First-principles data

Formula, Space group, Case, Functional, Formation energy [eV]
Na6WN4, P42/nmc, "neutral Na vacancy, Na-rich", DFT-r2SCAN, 0.82